Calculated properties

amorphous SiO$_2$ with 4.1 OH per 100 Å² of surface, reaction C3H9Si* + H2 → C3H10Si + H* at a full inhibitor layer of (dimethylamino)trimethylsilane (bound by SiMe3(NMe2) + H* → SiC3H9* + C2H7N; 2.8 per nm²), 1.45 nm² supercell by r²SCAN+rVV10 (remark: this method missed its lab check on layers' densities and losses; one patch of a glass that a learned potential made; the slab has a lower form) => activation energy E$_a$ referenced to the adsorbed state 2.48 eV, apparent activation energy relative to the separated reactants 2.46 eV, energy of the adsorbed products relative to the separated reactants 0.83 eV, ΔE, separated reactants → separated products 1.23 eV, reaction energy for desorption of the gaseous product 0.39 eV
Cl-covered Si(110), reaction SiCl2(g) + Cl* → SiCl3* (insertion in a surface bond) at a surface Si atom, 1.25 nm² surface cell by ωB97M-V//r²SCAN+rVV10 (remark: not checked against measurements; includes the strain of a crowded layer) => E$_a$ (relative to the adsorbed state) 1.47 eV, TS energy vs. separated reactants 1.09 eV, barrier for the reverse reaction 1.86 eV, energetic span δE, max(E$_j$ − E$_i$) with state j after state i 1.47 eV